Co2Sb2O5 (C2/c) | r2SCAN+U+rVV10 | ρ_calc 6.15 g/cc | energy above the lowest-energy combination of other phases 109 meV/atom
Bi3ScMo2O12(221) (C2/c) | r2SCAN | E_surf 0.54 J m⁻²
Na3Cd4SbS8 (P-43m) | r2SCAN+rVV10 | ρ_calc 3.25 g/cc | energy above the lowest-energy combination of other phases 293 meV/atom | atomisation energy per atom 2.83 eV atom⁻¹
Ca7LaCo8N8 (P-4m2) | r2SCAN | largest atom-resolved magnetic moment 1.41 μ_B | FM stabilisation energy against the most favourable competing order -187 meV per magnetic atom
Na2MgSc2Te5 (P3m1), temperature: 300 | r2SCAN+rVV10 | LTC in the direction of easiest heat flow at 300 K from the phonon Boltzmann equation at the r2SCAN level 2.18 W/(m·K) | κ_L (avg., isotopically pure, 300 K, r2SCAN-BTE) 1.69 W/(m·K) | four-phonon scattering rate of heat-carrying phonons normalized to their total rate at 300 K (Boltzmann equation, r2SCAN functional) 17.0 % | r2SCAN BTE mean free path Λ_50 at 50% thermal conductivity accumulation at 300 K 10.3 nm | a-axis lattice thermal conductivity at 300 K (r2SCAN, phonon BTE) 2.18 W/(m·K) | b-axis κ_l at T = 300 K obtained by solving the BTE with the r²SCAN functional 2.18 W/(m·K)
W2RuC (P-6m2), no spin | r2SCAN | ρ_calc 15.78 g/cc | atomisation energy per atom 7.48 eV atom⁻¹ | N(E_F) 0.38 per eV per atom
LaV3O6 (P63) | r2SCAN+U (remark: the magnetic order is undecided) | magnetic moment per atom 0.00 μ_B/atom
K3AgTe2 (Ibam) | r2SCAN | magnetic moment per atom 0.00 μ_B/atom
HfCo3(11-20) (R-3m) | r2SCAN | E_surf 2.40 J m⁻²
YFe3Co2 (P6/mmm) | r2SCAN | bulk modulus B 138 GPa
KNa2P (Fm-3m) | HSE06 | volume deformation potential a_V of the smallest direct HSE06 gap -5.74 eV
VO (Pm-3m) | r2SCAN | magnetic moment per atom 0.04 μ_B/atom
Ca3LaGaSb4 (P-43n) | r2SCAN | V/N 31.4 Å³/atom
LaTaCuSi (Pmma) | r2SCAN | ρ_calc 8.32 g/cc | energy above the lowest-energy combination of other phases 95 meV/atom | atomisation energy per atom 5.54 eV atom⁻¹ | N(E_F) 0.70 per eV per atom
AgPtAuO2 (P2/m) | r2SCAN (remark: the magnetic order is undecided) | magnetic moment per atom 0.03 μ_B/atom
Ga2AlSbTe6 (C2/m) | r2SCAN+rVV10 | theoretical bandgap 0.44 eV
MgTe (F-43m) | the RPA on formation and cohesion (on r2SCAN's orbitals) | RPA energy of formation ΔE_f -1.10 eV atom⁻¹ | cohesive energy E_coh from ACFDT-RPA 2.90 eV atom⁻¹; vs experimental value: MgTe (phase not stated): cohesive energy = 571 kJ/mol (heats of formation); MgTe (wurtzite (B4), P63mc): formation enthalpy = -208 kJ/mol, or -1.08 eV/atom (298 K)
YReFe2B2 (R-3m) | r2SCAN, under hydrostatic pressure | hydrostatic bulk modulus 162 GPa
K4LiMn3H12 (Im-3m) | r2SCAN | largest atom-resolved magnetic moment 3.47 μ_B | J_s 0.00 T | absolute spin polarisation at the Fermi level 0.00 % | FM stabilisation energy against the most favourable competing order -7.8 meV per magnetic atom
Cu2Se3 (P2/m) | r2SCAN+rVV10 | ρ_calc 6.13 g/cc | energy above the lowest-energy combination of other phases 17 meV/atom | atomisation energy per atom 3.42 eV atom⁻¹ | N(E_F) 0.42 per eV per atom
Mn5Fe2S8 (Aea2) | r2SCAN | elastic shear modulus 17 GPa | elastic modulus (E) 45 GPa
Ca3Ru (R-3c) | r2SCAN | ρ_calc 2.61 g/cc | energy above the lowest-energy combination of other phases 78 meV/atom | atomisation energy per atom 3.06 eV atom⁻¹ | N(E_F) 0.66 per eV per atom
YGa4N5 (Pmn21) | r2SCAN | magnetic moment per atom 0.00 μ_B/atom
Ni2FeSbO6 (R3) | r2SCAN+U | V/N 10.5 Å³/atom